Calculated properties

| Crystal | Symmetry | System | Functional | Remark | Result |
|---|---|---|---|---|---|
| MnFeCo₃Pd₃ | P4mm | - | PBE | - | total magnetic moment per atom 1.57 μ_B/atom |
| Mo2SSe3 | - | sheet, +4% uniaxial strain along a shortest lattice vector | PBE | - | lateral strain ε_lat (in-plane) -1.008 % |
| Al₃In | I4/mmm | -1% biaxial strain in the (001) plane | PBEsol | doubtful: the k-mesh, or the interpolation on it, may be too coarse; without LO-TO splitting | highest phonon wavenumber at q = 0 (without LO–TO splitting) 254 cm-1 |
| Nb3Ag | Pm-3m | - | PBE | - | lowest q = 0 optical phonon frequency ν_opt (minus sign if imaginary) 133.0 cm-1 |
| LuInAl₂O₆ | Cm | - | PBEsol | - | volume 12.0 Å3/atom |
| GaBP₂ | P-3m1 | on the lattice of AlBP2 | rVV10 | - | calculated electronic band gap 0.00 eV |
| SnPbSi₂Ge₄ | I-4 | +2% biaxial strain in the (001) plane | r2SCAN | - | calculated electronic band gap 0.00 eV |
| Pb₂HfTiO₆ | P4mm | +2% biaxial strain in the (001) plane, other dimensions held | PET-OMat-S (machine-learned potential) | - | strain energy 10.30 meV atom⁻¹; mean in-plane stress (negative in compression) 5.632 GPa |
| BaFe₂TiO₆ | P4/mmm | on the lattice of BaFe2ZrO6 | PW91 | - | D(E) averaged from about 0.2 eV below to about 0.2 eV above E_F 0.682 states/eV per atom; DOS spin polarization near E_F -16.66 %; maximum local spin moment 2.569 Bohr magnetons |
| Sc₂Fe₃Ga | P6₃/mmc | - | PBEsol | - | D(E) averaged from about 0.4 eV below to about 0.4 eV above E_F 0.930 states/eV per atom; DOS spin polarization near E_F -20.29 %; maximum local spin moment 1.604 Bohr magnetons |
| ZrNi₂ | Fd-3m | - | PET-MAD-S 1.6 (machine-learned potential) | - | lowest q = 0 optical phonon frequency ν_opt (minus sign if imaginary) 100.5 cm-1 |
| Fe₃Cu₅ | P4mm | - | PBEsol | - | E_form 0.11 eV per atom |
| BaPbHf₂O₆ | Pmm2 | - | MACE-MPA-0 (machine-learned potential) | - | incompressibility 153 GPa |
| Hf₃ZrO₈ | P-42m | +2.4% biaxial strain in the (001) plane | PBE | - | strain energy 21.27 meV atom⁻¹; mean in-plane stress (negative in compression) 12.30 GPa |
| Ru₃Co₃Ni | R3m | - | MACE-MPA-0 (machine-learned potential) | - | E_form 0.17 eV per atom |
| EuCaMn₄P₄ | P2/m | +1.6% biaxial strain in the (001) plane, other dimensions held | PBE | - | total magnetic moment per atom 1.52 μ_B/atom |